DFT results

We ran BEEF-vdW on the Rh$_{2}$W(001) surface (No. 141) (thickness t = 11.5 Å) (remark: doubtful: it includes the strain energy of another functional's geometry) and found that its E$_{surf}$ is 3.2 J m⁻².
When the Co$_{2}$Ga$_{5}$Hf(100) surface (No. 139) (thickness t = 7.8 Å) is calculated with DFT-PBEsol, the E$_{surf}$ is 1.8 J m⁻².
When the Cr$_{2}$O$_{3}$(010) surface (No. 71) (thickness t = 7.7 Å) is calculated with DFT-PBEsol (remark: not the ground state), the E$_{surf}$ is 1.1 J m⁻².
When the Cu$_{3}$Pt$_{2}$(110) surface (No. 84) (thickness t = 8.2 Å) is calculated with PET-OMAD-S (machine-learned potential), the E$_{surf}$ is 2.1 J m⁻².
We ran DFT (LDA) on the Al$_{3}$As$_{3}$Ga$_{2}$Sb$_{2}$(100) surface (No. 119) (thickness t = 8.3 Å) (remark: doubtful: it includes the strain energy of another functional's geometry) and found that its E$_{surf}$ is 0.8 J m⁻².
We ran hybrid DFT (HSE06) on the NbPd$_{7}$(100) surface (No. 139) (thickness t = 3.9 Å) (remark: doubtful: it includes the strain energy of another functional's geometry) and found that its E$_{surf}$ is 1.6 J m⁻².
We ran HISS+SOC on the CrW(001) surface (No. 74) (thickness t = 17.0 Å) (remark: doubtful: it includes the strain energy of another functional's geometry) and found that its E$_{surf}$ is 3.9 J m⁻².
When the Pt$_{2}$Te(10-11) surface (No. 194) (thickness t = 12.6 Å) is calculated with PET-OMat-S (machine-learned potential), the E$_{surf}$ is 0.9 J m⁻².